At the HSE06 level, an O vacancy with added 2 H near the interface of amorphous La2O3 on amorphous SiO2 (6.0 Å into the amorphous SiO2 from interface 1) (remark: one site in one model; shallow levels aren't counted; the passivant doesn't stay bonded at the defect; includes a wider rearrangement of the stack) shows a preferred charge state for a Fermi level at the valence band top of amorphous La2O3 of 4 e and a thermodynamically stable charge state for EF at the a-La2O3 CBM of 0.00 e.